First-principles data

MgHg2Te3 [Cc]
functional: r2SCAN+rVV10
Mg phonon band center: 227 cm^-1
Hg phonon band center: 58 cm^-1
Te phonon band center: 104 cm^-1